Computed values

Crystal & Space group & System & Method & Remark & Result \\
\hline
monoclinic ordered GeS$_{1.5}$Se$_{0.5}$ & No. 8 & phosphorus substituting for sulfur (site 2 of 3), dopant: P, 8.33% & HSE06+D3(BJ) & - & calculated width of the largest electronic gap close to E$_{F}$ 1.796 eV; calculated energy of the lowest unoccupied state relative to the highest occupied state 1.796 eV; net spin magnetisation per cell 1 μB; largest local spin magnetic moment μ$_{spin}$ 0.367 μB \\
BeAg2SiS4 & I-4 & Ge substituting for Si, 1 in 5 & HSE06 & - & calculated width of the largest electronic gap close to E$_{F}$ 3.170 eV; calculated energy of the lowest unoccupied state relative to the highest occupied state 3.170 eV \\
CuInSiSe4 & I-4 & Ga substituting for Si, 1 in 5 & HSE06 & - & calculated width of the largest electronic gap close to E$_{F}$ 2.058 eV; calculated energy of the lowest unoccupied state relative to the highest occupied state 0.000 eV \\
orthorhombic ordered Cd$_{0.75}$Hg$_{0.25}$Se & No. 26 & neutral mercury self-interstitial, cell size N$_{atoms}$ = 32 & DD-r2SCANH & - & calculated width of the largest electronic gap close to E$_{F}$ 0.985 eV; calculated energy of the lowest unoccupied state relative to the highest occupied state 0.985 eV \\
rhombohedral Cd$_{7}$Se$_{6}$Te & No. 160 & neutral cadmium self-interstitial, cell size N$_{atoms}$ = 42 & HSE03 & - & calculated width of the largest electronic gap close to E$_{F}$ 0.418 eV; calculated energy of the lowest unoccupied state relative to the highest occupied state 0.163 eV \\
Rb2CaBr4 & C2/m & Se substituting for Br (next to 2 Ca), 1 in 20 & r²SCAN & - & calculated width of the largest electronic gap close to E$_{F}$ 3.147 eV; calculated energy of the lowest unoccupied state relative to the highest occupied state 1.199 eV \\
scheelite-type BaWO4 & I41/a & - & LAK & - & calculated width of the largest electronic gap close to E$_{F}$ 5.324 eV; calculated energy of the lowest unoccupied state relative to the highest occupied state 5.324 eV \\
post-perovskite NaZnF3 & Cmcm & neutral F vacancy (site 1 of 2), 30-atom cell & HSE06 & - & calculated width of the largest electronic gap close to E$_{F}$ 4.102 eV; calculated energy of the lowest unoccupied state relative to the highest occupied state 1.087 eV; largest local spin magnetic moment μ$_{spin}$ 0.123 μB \\
tetragonal Mg$_{6}$S$_{8}$Zr & No. 139 & - & HSE06 & - & calculated width of the largest electronic gap close to E$_{F}$ 3.002 eV; calculated energy of the lowest unoccupied state relative to the highest occupied state 3.002 eV \\
trigonal InO$_{8}$ScW$_{2}$ & No. 164 & molybdenum substituting for tungsten, dopant: Mo, 8.33% & r²SCAN & - & calculated width of the largest electronic gap close to E$_{F}$ 3.409 eV; calculated energy of the lowest unoccupied state relative to the highest occupied state 3.409 eV \\
Mg3Cd4S6Se & Cm & - & HSEsol & - & calculated width of the largest electronic gap close to E$_{F}$ 2.533 eV; calculated energy of the lowest unoccupied state relative to the highest occupied state 2.533 eV \\
triclinic Cr$_{2}$H$_{4}$K$_{2}$MgO$_{10}$ & No. 2 & chlorine substituting for oxygen (site 2 of 5), 1 out of 20 & RS-DDH & - & calculated width of the largest electronic gap close to E$_{F}$ 4.645 eV; calculated energy of the lowest unoccupied state relative to the highest occupied state 4.645 eV; net spin magnetisation per cell 1 μB; largest local spin magnetic moment μ$_{spin}$ 0.790 μB \\
cubic AgF$_{6}$GeTl & No. 216 & vanadium substituting for germanium, 1 out of 4 & HSE06 & doubtful & calculated width of the largest electronic gap close to E$_{F}$ 3.105 eV \\
TiMnO4 & P21/c & neutral Mn vacancy, 36-atom cell & DD-RSH-CAM & doubtful & calculated width of the largest electronic gap close to E$_{F}$ 0.787 eV \\
cubic AlAuTi & No. 216 & - & HSE06 & - & calculated width of the largest electronic gap close to E$_{F}$ 1.067 eV; calculated energy of the lowest unoccupied state relative to the highest occupied state 1.067 eV \\
monoclinic Ga$_{2}$MgN$_{4}$Sn & No. 6 & arsenic substituting for nitrogen (next to 3 Ga and 1 Mg), 1 out of 16 & r2SCANh & - & calculated width of the largest electronic gap close to E$_{F}$ 1.595 eV; calculated energy of the lowest unoccupied state relative to the highest occupied state 1.595 eV \\